Simulation summary

huanzalaite (MgWO<sub>4</sub>), uniaxial strain ε = -0.5% along [010]; TM; effective mass of electrons 2.07 m₀
AgNCO (R3m, no. 160); OFR2; effective mass of electrons 0.65 m₀